First-principles data

Compound  Symmetry  System  Method  Remark  Result
hexagonal boron nitride  -  vacancy on the boron sublattice (V_B), at the measured lattice, charge -1, spin 1, about D3h symmetry, nucleus: B with 3 N at 1.44 to 1.45 Å, 2.81 Å from the atom with the most spin, mean of 3 alike  HSE  -  e²qQ/h for ¹¹B 3.66 MHz; η_Q 0.07; Voronoi spin population of the atom -0.003 electrons; N_p↑ − N_p↓ in the atom's PAW sphere -0.002 electrons
4H-carborundum  #186  boron–oxygen defect pair (B_C–O_i), 4H polytype, charge 0, spin 1/2, on the hexagonal site of C, about Cs symmetry, nucleus: B with 1 O at 1.40 Å and 3 Si at 1.89 to 2.09 Å, part of the defect and with the most spin  HSE  this charge is never the stable one  e²qQ/h for ¹¹B -2.53 MHz; η_Q 0.68; Voronoi spin population of the atom 0.432 electrons; local s-channel spin population (PAW-sphere projection) 0.015 electrons; N_p↑ − N_p↓ in the atom's PAW sphere 0.225 electrons
beta-Si3N4  P63/m  B on Si's site next to a vacancy of N, charge +1, spin 1/2, on the N site with 3 Si at a mean 1.73 Å, about Cs symmetry, nucleus: B with 3 N at 1.47 to 1.50 Å, part of the defect, 3.67 Å from the atom with the most spin  HSE  this charge is never the stable one  e²qQ/h for ¹¹B 3.40 MHz; η_Q 0.03; Voronoi spin population of the atom 0.016 electrons; N_p↑ − N_p↓ in the atom's PAW sphere -0.001 electrons
elemental silicon-I  -  boron–nitrogen defect pair (B_Si–N_Si), charge -1, spin 1/2, about C3v symmetry, nucleus: B with 3 Si at 2.01 Å, part of the defect and with the most spin  HSE  sensitive to the k-mesh  e²qQ/h for ¹¹B 2.53 MHz; η_Q 0.00; Voronoi spin population of the atom 0.423 electrons; local s-channel spin population (PAW-sphere projection) 0.015 electrons; N_p↑ − N_p↓ in the atom's PAW sphere 0.168 electrons